Zr₄GeP₃ (No. 221)
functional: r2SCAN, for the best-conducting or the mean polarisation
energy of the lowest plasmon for the best-conducting or the mean polarisation: 18.63 eV

Li₂PtP (No. 160), wavelength: 633, thickness: 10
functional: r2SCAN, for the best-conducting or the mean polarisation
energy of the lowest plasmon for the best-conducting or the mean polarisation: 18.12 eV
photon energy at which transitions between bands give an ε2 of 1 for the best-conducting or the mean polarisation: 0.79 eV

Y₂ThSbO₄ (No. 123)
functional: r2SCAN+rVV10, for the best-conducting or the mean polarisation
energy of the lowest plasmon for the best-conducting or the mean polarisation: 2.00 eV

ThCo₂B₂ (No. 139), wavelength: 633, thickness: 10
functional: r2SCAN, for the best-conducting or the mean polarisation
remark: above a zero of ε1 at 2.36 eV that is too damped to count
energy of the lowest plasmon for the best-conducting or the mean polarisation: 6.05 eV